Computed values

Crystal & Symmetry & Theory & Remark & Energy of mixing from BaAg2HfSe4 and BaAg2HfS4 in the I222 structure [meV/atom] \\
\hline
BaAg$_2$HfSe$_3$S & No. 1 & HSE06 & doubtful: it includes the strain energy of another functional's geometry & 0.113 \\